Crystal & System & Functional & Remark & log10 of the reaction rate per free site (s⁻¹) from the gas at 1 Torr and 25 °C & log10 of the reaction rate per free site (s⁻¹) from the gas at 1 Torr and 250 °C & log10 of the reaction rate per free site (s⁻¹) from the gas at 1 Torr and 600 °C & log10(k/s⁻¹) from the start of the reaction path at 25 °C & log10(k/s⁻¹) from the start of the reaction path at 250 °C & log10(k/s⁻¹) from the start of the reaction path at 600 °C \\
\hline
β-Si3N4(0001) with 6.0 NH2 and 6.0 NH per nm² & etch step (*N)2(*NH)Si(NH2) + HBr(g) → (*N)2(*NH)SiBr + NH3(g) (HBr replacing NH2), 1.50 nm² cell & transition-state theory on RPBE//r²SCAN+rVV10 & r2SCAN+rVV10 missed its lab check on barriers; a higher saddle may lie on the way; the saddle covers only a later part of the step & -20.7 & -10.7 & -5.3 & -20.1 & -5.8 & 1.9 \\